Calculated properties

| Compound | Symmetry | System | Theory | Remark | ΔE$_{sub}$ [eV] |
|---|---|---|---|---|---|
| H$_{2}$I$_{3}$ | No. 43 | sulfur substitutional on iodine (site 1 of 2), 1 in 18 | optPBE-vdW | doubtful: it includes the strain energy of another functional's geometry | 1.02 |
| Ca$_{6}$Al$_{2}$O | No. 12 | sulfur substitutional on oxygen, 1 in 4 | DFT (PBEsol) | - | 2.60 |
| CaSn3S4 | Cmmm | P substituting for S (next to 2 Ca and 4 Sn), 1 in 16 | hybrid DFT (HSE06) | doubtful: it includes the strain energy of another functional's geometry | 1.37 |
| Ba$_{2}$PtZn$_{2}$ | No. 12 | gold substitutional on platinum, 1 in 6 | N12 | doubtful: it includes the strain energy of another functional's geometry | 0.39 |
| In3Ga2N5 | Imm2 | Sb substituting for N (site 3 of 3), 1 in 15 | SevenNet-l3i5 (machine-learned potential) | - | 3.51 |
| Ta$_{4}$NbC$_{4}$ | No. 87 | sulfur substitutional on carbon, 1 in 16 | DFT (r2SCAN) | - | 1.66 |
| RuTlF$_{6}$ | No. 148 | cobalt substitutional on ruthenium, 1 in 4 | DFT (r2SCAN) | doubtful | 2.18 |
| A15 niobium-three-tin | - | arsenic substitutional on niobium, 1 in 24 | AM05 | doubtful: it includes the strain energy of another functional's geometry | 0.00 |